- cubic double perovskite Sr2MgWO6, NM calculation: DFT (r2SCAN) density 6.44 g/cm3, E_coh 6.04 eV per atom
- trigonal GdZnGaGe2 in No. 156: DFT-PBEsol magnetic moment 1.40 Bohr magnetons per atom
- monoclinic Al2Se3 in No. 9: DFT (r2SCAN) bulk elastic modulus 33 GPa
- ZrSeS in P21/m: r2SCAN+rVV10 cell volume per atom 24.4 Å^3/atom
- rhombohedral SiP in No. 160: derived from diffusion Monte Carlo on cohesion (with LDA's fixed nodes) and from the RPA on formation and cohesion (on r2SCAN's orbitals) amount by which the random phase approximation underestimates the cohesive energy 0.10 eV per atom
- monoclinic K2Ni3F8 in No. 14: r2SCAN+U density 3.71 g/cm3, energy above the convex hull of competing phases 75 meV per atom
- cubic Co2MnSn in No. 225, transition: Curie: r2SCAN linear response TC^MFA (linear response) 1174 K, linear-response Curie–Weiss temperature ΘCW 1002 K, magnon bandwidth from linear-response theory 588 meV; vs lab value: Curie-Weiss temperature 856 K (L2_1 Heusler, magnetic measurements)
- corundum-type Ti2O3 in No. 167: a learned potential, quasi-harmonic to first order, on a structure that the potential relaxed and DFT didn't mean linear thermal expansivity at room temperature calculated with a machine-learned force field (MLFF) 5.1 ×10⁻⁶ K⁻¹, average coefficient of linear thermal expansion between 300 and 1000 K from a machine-learned interatomic potential 6.5 ×10⁻⁶ K⁻¹, thermodynamic Grüneisen parameter at room temperature computed with a machine-learned interatomic potential 1.10, thermal pressure coefficient αK_T at room temperature (MLIP) 3.28 MPa/K, a-axis CTE at room temperature (MLIP) 1.4 ×10⁻⁶ K⁻¹, coefficient of thermal expansion in the b direction at room temperature calculated with a machine learning interatomic potential 1.4 ×10⁻⁶ K⁻¹; vs lab value: linear thermal expansion coefficient -5.8 10⁻⁶/K (along a, 283 to 333 K), Grüneisen parameter 1.132 (α-Al2O3 type (trigonal), single crystal, 300 K, from Hill average bulk modulus, ultrasonic pulse), linear thermal expansion coefficient 26 10⁻⁶/K (along c, 283 to 333 K)
- tetragonal TaCu3 in No. 123: DFT (r2SCAN) modulus of rigidity 48 GPa, Young's modulus of elasticity 133 GPa
- orthorhombic Rh4InAs3 in No. 44: DFT (r2SCAN) density 9.50 g/cm3, energy above the convex hull of competing phases -3 meV per atom, E_coh 4.64 eV per atom, Fermi-level density of states 0.24 per eV per atom
- orthorhombic Mg2Rh3Si in No. 65, (010) slab: DFT (r2SCAN) surface energy γ 1.83 J/m^2
- ramsdellite TiO2 in Pnma, (102) surface: DFT (r2SCAN) surface energy γ 0.72 J/m^2; vs lab value: TiO2 (rutile, P42/mnm): mean surface energy 2.2 J/m² (surface enthalpy)